Calculated properties

| Compound | Symmetry | Case | Functional | Strain normal to the (0001) plane [%] |
|---|---|---|---|---|
| trigonal GeBi2Sb2Te7 | P3m1 | -1.6% (0001) biaxial strain | rev-vdW-DF2 | 1.722 |
| 27R-SiC | R3m | +0.5% biaxial strain in the (0001) plane | DFT (PBEsol) | -0.104 |
| rhombohedral Al2InScO6 | R3 | -1% (0001) biaxial strain | DFT (PBEsol) | 0.784 |
| μ-Co7Nb6 | - | +3% (0001) biaxial strain | DFT (PBEsol) | -2.137 |
| trigonal Ge2As2Te5 | P-3m1 | +4.5% (0001) biaxial strain | rev-vdW-DF2 | -4.755 |
| rhombohedral SnSi3 | R3m | +1.5% (0001) biaxial strain | DFT (PBEsol) | -0.675 |
| rhombohedral AgNaClBr | R3m | +0.75% (0001) biaxial strain | DFT (PBEsol) | -0.972 |
| smithsonite (ZnCO3) | R-3c | -0.8% biaxial strain in the (0001) plane | r2SCAN meta-GGA | 0.820 |